Computed values

* Ag<sub>2</sub>TeF<sub>6</sub> (P4<sub>2</sub>/mnm, no. 136): r2SCAN0, of the electrons alone, at long wavelengths refractive index anisotropy (Δn) 0.031, index of refraction 1.630